Simulation summary

PET-OMat-S (machine-learned potential) run on PdCs2O2 [#71] finished: bulk modulus K = 49 GPa
DFT-r2SCAN run on Ta3Sn [Pm-3n], +2% biaxial strain in the (110) plane finished: DOS within ~0.2 eV of EF = 0.943 states/eV per atom, ΔE vs. the undeformed cell = 7.800 meV atom⁻¹, mean biaxial stress (tension positive) = 3.823 GPa
DFT-r2SCAN run on Co2RhSc3Ge3 [#38] finished: DOS within ~0.2 eV of EF = 0.406 states/eV per atom
DFT (LDA) run on C3H8ClNO4 [P21/c] (remark: doubtful) finished: harmonic average of the effective mass of holes over crystal directions = 7.015 m_0
DFT-r2SCAN run on PdGe [#194] finished: bulk modulus K = 136 GPa
r2SCAN+rVV10 run on Mo2VTe6 [C2/m] finished: V/N = 26.3 Å³/atom
LAK run on CaAg2Br4 [#12] (remark: doubtful: it includes the strain energy of another functional's geometry) finished: E_form = -1.44 eV per atom
HSE12s run on Al2AuPd [#164], keeping the PdAuIn2 lattice finished: DOS within ~0.2 eV of EF = 0.389 states/eV per atom, average Fermi velocity = 9.711 10⁵ m/s
MS-PBEl run on C10H2I2O2S2 [#14], under 3 GPa finished: harmonic average of the effective mass of holes over crystal directions = 1.278 m_0
DFT-r2SCAN run on PtRu3 [#139] finished: DOS within ~0.2 eV of EF = 0.953 states/eV per atom
HISS run on NiS2 [P63mc], -2.4% uniaxial strain along [11-20] finished: DOS within ~0.2 eV of EF = 0.145 states/eV per atom
rev-vdW-DF2 run on BiTlS [#12] finished: DOS within ~0.2 eV of EF = 0.434 states/eV per atom